r2SCAN+D3(BJ)-ATM run on tetragonal Ag2CuAsSe4 (I-4), P_{As} defect, 1 of 5 replaced finished: calculated largest spacing between adjacent energy levels near the Fermi level = 0.306 eV, calculated HOMO-LUMO energy gap ΔEHL = 0.000 eV